Computed values

With HSE06 on r2SCAN+rVV10 geometries, we obtain for polar orthorhombic (Pca21) Hf0.5Zr0.5O2 with Ga on 3.12% of the cation sites and F on 1.56% of the anion sites (stress-free, one quasi-random Zr16Hf15GaO63F cell, lowest unconstrained path found for polarization reversal in 32 formula units) a calculated E_g (at the transition state) of 5.9 eV.

Calculations on o-ZrO2 (Pca2₁, polar) with 3.12% of O sites vacant and uncompensated (Zr32O62 cell at its equilibrium lattice parameters) with HSE06 on r2SCAN+rVV10 geometries (remark: not checked against measurements) yield a calculated E_g (counting any defect levels) of 2.2 eV.

Calculations on monoclinic (P21/c) ZrO2 with Ce on 12.5% of the cation sites, with the dopants filling adjacent cation planes in turn, normal to the polar phase's b axis (stress-free, Zr28Ce4O64 cell) with HSE06 on r2SCAN+rVV10 geometries (remark: not checked against measurements) yield a calculated E_g (counting any defect levels) of 4.0 eV.

With r2SCAN+rVV10, we obtain for wurtzite Al0.75Sc0.25N doped with Ti (18.8% of cation sites), charge-compensated by cation vacancies (6.25% of cation sites) (σ = 0, single SQS configuration, Al24Sc12Ti9N48) (remark: the same calculation in HSE06 missed its lab check) a calculated E_g (counting any defect levels) of 2.0 eV.

With HSE06 on r2SCAN+rVV10 geometries, we obtain for Pca2₁ Hf0.5Zr0.5O2 with 3.12% Ca on cation sites, compensated by vacancies on 1.56% of O sites ((111) growth plane, -1% biaxial strain, disorder represented by a single quasi-random Zr16Hf15CaO63 supercell) (remark: not checked against measurements) a calculated E_g (counting any defect levels) of 5.1 eV.

With HSE06 on r2SCAN+rVV10 geometries, we obtain for a 5-layer stack of WSe2 in AbA BcB CbC AcA CaC stacking (stacking sequence read from the bottom up, capital letters denote anions) (remark: not checked against measurements) a calculated E_g of 1.6 eV.

With DFT (PBEsol), we obtain for tetragonal (P42/nmc) ZrO2 with La on 6.25% of the cation sites and compensating vacancies on 1.56% of the O sites (stress-free, one quasi-random Zr30La2O63 cell) (remark: not checked against measurements) a calculated E_g (counting any defect levels) of 3.9 eV.

Calculations on o-Hf0.75Zr0.25O2 (Pca2₁, polar) with 1.56% of O sites vacant and uncompensated (σ = 0, single SQS configuration, Hf24Zr8O63) with HSE06 hybrid DFT (remark: not checked against measurements) yield a calculated E_g (counting any defect levels) of 2.4 eV.

With HSE06 on r2SCAN+rVV10 geometries, we obtain for Pca2₁ Hf0.5Zr0.5O2 with 6.25% La on cation sites, compensated by vacancies on 1.56% of O sites ((111) growth plane, -3% biaxial strain, disorder represented by a single quasi-random Hf15Zr15La2O63 supercell) (remark: not checked against measurements) a calculated E_g (counting any defect levels) of 5.2 eV.

Calculations on ZrO2:(La,Ta) in the polar Pca2₁ phase, on 6.25% and 6.25% of cation sites respectively (σ = 0, single SQS configuration, Zr28La2Ta2O64) with HSE06 on r2SCAN+rVV10 geometries (remark: not checked against measurements) yield a calculated E_g (counting any defect levels) of 5.2 eV.

With DFT-LDA, we obtain for antipolar orthorhombic (Pbca) Hf0.5Zr0.5O2 doped with 37.5 cat.% Ti (σ = 0, single SQS configuration, Ti12Hf10Zr10O64) (remark: not checked against measurements) a calculated E_g (counting any defect levels) of 2.5 eV.

Calculations on Ti-substituted Pca2₁ ZrO2, 6.25% of cation sites (0% biaxial strain relative to the polar phase's (111) plane, lowest-energy orientation for this phase, one Zr30Ti2O64 SQS cell) with DFT-LDA (remark: not checked against measurements) yield a calculated E_g (counting any defect levels) of 3.0 eV.

With DFT-LDA, we obtain for wurtzite ZnO doped with Si (4.17% of cation sites), charge-compensated by cation vacancies (4.17% of cation sites) (σ = 0, single SQS configuration, Zn44Si2O48) (remark: the same calculation in HSE06 missed its lab check) a calculated E_g (counting any defect levels) of 0.8 eV.

With HSE06 on r2SCAN+rVV10 geometries, we obtain for tetragonal (P42/nmc) ZrO2 with La on 6.25% of the cation sites and Nb on 6.25% of the cation sites (clamped to the polar phase's (001) plane at 0% biaxial strain, in its own lowest orientation, one quasi-random Zr28La2Nb2O64 cell) (remark: not checked against measurements) a calculated E_g (counting any defect levels) of 4.8 eV.

With HSE06 on r2SCAN+rVV10 geometries, we obtain for polar orthorhombic (Pca21) HfO2 with Lu on 12.5% of the cation sites and compensating vacancies on 3.12% of the O sites (stress-free, one quasi-random Hf28Lu4O62 cell, lowest unconstrained path found for polarization reversal in 32 formula units) a calculated E_g (at the transition state) of 5.7 eV.

Calculations on 2L PtSe2 (parallel, AbC AbC) (stacking sequence read from the bottom up, capital letters denote anions) with rev-vdW-DF2 (remark: not checked against measurements) yield a calculated E_g of 0.3 eV.

Calculations on O-deficient, Sc-doped monoclinic ZrO2 (P21/c), 6.25% of cation sites holding Sc and 1.56% of O sites empty for charge neutrality (+1% biaxial strain relative to the polar phase's (001) plane, lowest-energy orientation for this phase, one Zr30Sc2O63 SQS cell) with HSE06 on r2SCAN+rVV10 geometries (remark: not checked against measurements) yield a calculated E_g (counting any defect levels) of 5.0 eV.

With HSE06 on r2SCAN+rVV10 geometries, we obtain for O-deficient, Mg-doped monoclinic Hf0.5Zr0.5O2 (P21/c), 3.12% of cation sites holding Mg and 1.56% of O sites empty for charge neutrality (0% biaxial strain relative to the polar phase's (111) plane, lowest-energy orientation for this phase, one Zr16Hf15MgO63 SQS cell) (remark: not checked against measurements; the monoclinic phase is strongly distorted) a calculated E_g (counting any defect levels) of 5.5 eV.

With HSE06 on r2SCAN+rVV10 geometries, we obtain for AlN constrained to the flat-layered hexagonal structure and containing 18.8% Zn on a cation basis plus compensating V_N on 6.25% of the N sublattice (σ = 0, single SQS configuration, Al39Zn9N45) (remark: this method missed its lab check) a calculated E_g (counting any defect levels) of 1.5 eV.

Calculations on anatase TiO2 with 4 Al for Ti and 2 O vacancies in 8 formula units (lowest arrangement found, stress-free, space group P1) with r2SCAN+rVV10 (remark: not checked against measurements; the anatase cell is probably only metastable; the anatase cell is partly reconstructed) yield a calculated E_g of 3.6 eV.

With DD-PBE0 on r2SCAN+rVV10 geometries, we obtain for r-TiO2 (rutile phase) (film orientation: (111), strain: 25% of the misfit to SnO2, space group: C2) (remark: not checked against measurements; its symmetry isn't settled) a calculated E_g of 3.0 eV.

With HSE06 on r2SCAN+rVV10 geometries, we obtain for GaN (wurtzite), Lu content 16.7% of cation sites ((0001) growth plane, -1% biaxial strain, disorder represented by a single quasi-random Ga40Lu8N48 supercell) (remark: this method missed its lab check) a calculated E_g (counting any defect levels) of 3.4 eV.

With HSE06 on r2SCAN+rVV10 geometries, we obtain for wurtzite AlN alloyed with Y at 16.7% of cation sites, with Y filling contiguous (0001) planes in turn (Al40Y8N48 cell at zero stress, uniform ferroelectric switching through the h-BN-like structure) a calculated E_g (at the transition state) of 3.6 eV.

Calculations on HfO2, tetragonal, S.G. P42/nmc, N on 3.12% of anion sites, compensating O vacancies on 1.56% of O sites (Hf32O61N2 cell at its equilibrium lattice parameters) with DFT-LDA (remark: not checked against measurements) yield a calculated E_g (counting any defect levels) of 3.9 eV.